Calculated properties

| crystal | symmetry | case | theory | remark | result |
|---|---|---|---|---|---|
| NiAs-type MoN | P63/mmc | +1.5% biaxial strain in the (0001) plane | DFT-PBEsol | - | mean density of states in a window of roughly ±0.2 eV centred on EF 0.470 states/eV per atom; Fermi-surface average of vF 6.947 10⁵ m/s; strain-induced change in total energy 8.833 meV/atom; avg. in-plane stress (+ = tension) 9.993 GPa |
| CaTi2Sn2 | P4/nmm | - | DFT-PBEsol | doubtful | mean density of states in a window of roughly ±0.2 eV centred on EF 1.636 states/eV per atom; degree of spin polarisation around EF 24.78 % |
| InSbS4 | Cmmm | - | DFT-PBE | doubtful | mean density of states in a window of roughly ±0.2 eV centred on EF 0.206 states/eV per atom |
| VMoS5 | I4mm | - | LAK | - | mean density of states in a window of roughly ±0.2 eV centred on EF 0.641 states/eV per atom |